formula; space group; case; theory; remark; result
a 5-atom Ta cluster on monolayer MoS2; -; lowest form found, unreacted with the surface; rev-vdW-DF2; "the same calculation in r2SCAN+rVV10 missed its lab check; rests on an intact structure that is metastable against reacting with the surface"; "cluster binding energy per atom vs. separated adatoms on the surface (positive = bound) 2.53 eV; dissociation energy for loss of one atom as an isolated adatom 3.11 eV; energy per atom above the bulk-metal reference 2.60 eV; energy released per atom on forming the adsorbed cluster from free gas-phase atoms (positive if exothermic) 5.66 eV"
gas-phase dissociative electron attachment e⁻ + c-Si5H10 → H9Si5⁻ (SMILES [SiH]1[SiH2][SiH2][SiH2][SiH2]1) + H; -; parent molecule: cyclopentasilane; ωB97M-V//ωB97X-D3(BJ); not checked against measurements; 0 K thermochemical threshold energy 1.20 eV
the reaction tmm* → CH2C(CH)CH2* + H* on Ru(10-15); -; tmm: trimethylenemethane; rev-vdW-DF2; -; "d(C–H) at the transition state for the bond being cleaved 1.66 Å; transition-state imaginary-mode wavenumber with immobile slab atoms, sign dropped 814 cm^-1; Q_ads^TS (Bader, net) -0.62 e; ZPE difference between transition state and initial state -0.19 eV"
vapor-phase Si₂H₆ addition to MoO₂I₂ producing MoO(SiH₃O)(SiH₃)I₂; -; -; r2SCAN-D4//ωB97X-D3(BJ); not checked against measurements; ΔH of reaction at 298 K -48.7 kJ mol⁻¹
pair of neutral Cr and La atoms in vacuum; -; b = 0 trajectory on the lowest electronic state found, as a function of relative translational energy; scalar-relativistic PBE0; not checked against measurements; "minimum internuclear distance at a collision energy of 1000 eV 0.615 Å; minimum internuclear distance at a collision energy of 3000 eV 0.4418 Å"
wurtzite ZnO; P63mc; Sn on Zn's site, charge +2, atom: Zn with 4 O at 1.93 to 2.09 Å, 3.3 Å from the defect; PBEsol ΔSCF on r2SCAN geometries; such values missed their lab check, which had only other elements; Zn 2p binding energy shift with respect to the pristine bulk 0.95 eV
low-density non-crystalline InGaZnO₄ (mass density 5.53 g/cm³); -; "Zn atom (with a share of the trapped electrons; neighbours O at 1.96 and 2.01 Å; nearest metal Ga at 2.51 Å; 1.53 Å from the defect) at an O vacancy (charge 0; the missing O was bonded to 1 In, 2 Ga and 1 Zn; nearest metals Zn at 1.5 Å, Ga at 1.7 Å, Ga at 2.3 Å, In at 2.4 Å and Ga at 3.7 Å)"; HSE06 ΔSCF on r2SCAN geometries; "not checked against measurements; a learned potential made the glass"; ΔBE(Zn 2p) relative to the Zn mean in the defect-free film 0.18 eV
gas-phase reaction SiH2I2 → SiI2 + H2; -; -; RPBE//PBE0-D3(BJ); not checked against measurements; molar reaction enthalpy at 298 K 103.6 kJ mol⁻¹